crystal, space group, system, method, remark, result
MgRuGa, Cmcm, -, r2SCAN, -, net spin moment 0.0 Bohr magnetons per atom
Heusler Ni2ZrAl(221) surface, -, spin polarisation off, r2SCAN, -, specific surface energy 2.1 J m-2
Ca3CuNi4(SO4)8(100) surface, P-1, -, r2SCAN+U, -, specific surface energy 0.5 J m-2
trigonal magnesium antimonide, -, Ge atom occupying a Sb lattice site, a hydrogen-like model (on r2SCAN+rVV10's band mass), a hydrogen-like estimate, "min(ET − EV, EC − ET) for the deepest defect level 0.01 eV; Ge acceptor transition level relative to the VBM 0.01 eV"
TiCoGe, P-62m, -, r2SCAN, -, net spin moment 0.0 Bohr magnetons per atom
YbAG (ytterbium aluminum garnet), -, -, "r2SCAN (on a learned potential's structures, which DFT didn't relax again where its forces were small, with any size correction from that potential's own relaxations)", -, copper interstitial migration energy along the most favorable pathway 0.358 eV
UNiZn(11-21) surface, P-62m, -, r2SCAN, -, r²SCAN adsorption energy of H -0.64 eV; r²SCAN adsorption energy of S -2.54 eV; r2SCAN-calculated ΔΔE_ads(H − S) 1.89 eV
MgTa2N3, P6_3/mcm, -, r2SCAN, -, shear modulus G 220 GPa; E-modulus 529 GPa
Pb2Mn3O8, R-3m, -, r2SCAN+rVV10, -, compression modulus 61 GPa
scandium arsenate (ScAsO4), P2/c, -, HSE06, -, net spin moment 0.0 Bohr magnetons per atom
TaPd6In, P4/mmm, -, r2SCAN, -, formation enthalpy -0.5 eV atom⁻¹
Sc2InS(10-12) surface, P6_3/mmc, -, r2SCAN+rVV10, -, WF 3.2 eV